Calculations on CaAs2 (Pna2_1) with r²SCAN yield an enthalpy of formation of -0.7 eV per atom.
Calculations on Yb2Fe3O7 (P63/mmc) with r²SCAN yield an enthalpy of formation of -2.4 eV per atom.